Calculated properties

r2SCAN predicts that VRhPt (Cmcm) has an ε_1 at 633 nm of 5.8 and an imaginary part of the dielectric function at 633 nm of 45.

HSE06 gives Ba5In4Sb6 (Pmmn) a calculated energy gap of 0.7 eV.

r²SCAN+rVV10 predicts that Tb4N2Te3 (Pnna) has a hole mass along the b-axis of 0.17 mₑ, a m*_h,∥c of 1.2 mₑ and a m*_h,a of 2.3 mₑ.

r2SCAN predicts that Sc2TeSe (R-3m) has a Sc 3d PDOS at E_F (states/eV/Sc atom) of 1.00, a Te 5s PDOS at E_F (states/eV/Te atom) of 0.004, a Te 5p PDOS at E_F (states/eV/Te atom) of 0.066 and a Se 4p PDOS at E_F (states/eV/Se atom) of 0.026.